| Crystal | Symmetry | System | Method | Remark | Result | experimental value |
|---|---|---|---|---|---|---|
| Zn5Se2Te3 | Cm | - | PET-OMAD-S (machine-learned potential) | - | ΔH_f -0.5 eV atom⁻¹ | - |
| AgCu3Ni2Sn2 | Amm2 | under 12 GPa pressure | MACE-MPA-0 (machine-learned potential) | - | mean atomic volume 14 Å³/atom | - |
| ScTaO4 | Cmmm | - | PBE | - | mean atomic volume 12 Å³/atom | - |
| Sb | - | nanosheet | PBEsol | - | average in-plane Young's modulus of the sheet 39.89 N/m | - |
| CSi7 | Amm2 | - | r²SCAN | - | D(E) averaged from about 0.2 eV below to about 0.2 eV above E_F 0.055 states/eV per atom | - |
| 2H-SiC | - | -1.5% [0001] uniaxial strain, lateral dimensions fixed | r²SCAN | - | directionally averaged hole effective mass (harmonic mean) 0.601 m_e; strain energy E_s 4.329 meV/atom; σ (uniaxial, tension positive) -8.926 GPa | unstrained SiC (alpha, wurtzite, P63mc): hole mass 1 m_e (300 K) |
| MgGeN2 | R3m | - | LDA | without LO-TO splitting | highest Γ-point phonon frequency 841 cm^-1 | - |
| Mo6C5 | C2/m | - | LDA | - | ΔH_f 0.0 eV atom⁻¹ | - |
| SnCSi | P3m1 | - | PBE | - | mean atomic volume 19 Å³/atom | - |
| anatase-type SnO2 | - | - | HSEsol | - | calculated minimum direct band gap 3.666 eV | SnO2 (rutile, P42/mnm): band gap 3.7 eV |
| HgZnS2 | Cm | (010) biaxial strain, ε_∥ = +1.5%, ε_⊥ = 0 | PBEsol | - | calculated E_g 0.3 eV | - |
| In4PAs3 | P3m1 | - | SevenNet-0 (machine-learned potential) | - | G_VRH 18.41 GPa; VRH-averaged elastic modulus E 48.45 GPa; single-crystal elastic constant C11 70.57 GPa; single-crystal elastic constant C12 33.47 GPa; single-crystal elastic constant C13 28.53 GPa; single-crystal elastic constant C33 72.10 GPa | - |
| TiW3 | P2/m | uniaxial [001] strain of +0.75% | EAM (force field) | - | strain energy E_s 0.855 meV/atom; σ (uniaxial, tension positive) 2.239 GPa | - |
| HfZr2TiO8 | P-42m | - | PBE | without LO-TO splitting | highest Γ-point phonon frequency 715 cm^-1 | - |
| GaAl5As6 | Pmm2 | biaxial ε_∥ = +3%, (001) plane | PET-OMat-S+D3(BJ) (machine-learned potential) | - | strain energy E_s 13.03 meV/atom; average of the two in-plane principal stresses (tension taken as positive) 2.978 GPa | - |
| orthorhombic MoGe2 | - | biaxial ε_∥ = -3%, (001) plane | SevenNet-0 (machine-learned potential) | - | strain energy E_s 22.41 meV/atom; average of the two in-plane principal stresses (tension taken as positive) -7.322 GPa | - |